Calculations on Cd4SeTe3 [Cm] with DFT (PBE) yield a minimum interatomic distance of 2.717 Å.
With HSE06 hybrid DFT, we obtain for the (11-20) surface of hexagonal diamond Si [P63/mmc] (11.4 Å film, hydrogen-capped) an ionization potential of 5.0 eV.